Calculated properties

With r2SCAN+U+rVV10, we obtain for (H₃O)Fe(H₅O₂)F₅·2H₂O in Pc, #7 an energy separation to the next valence band of the same spin of 0.00 eV.
Calculations on YMnInTe₃ in P2₁/m, #11 with r2SCAN+rVV10 yield an energy separation to the next valence band of the same spin of 0.24 eV.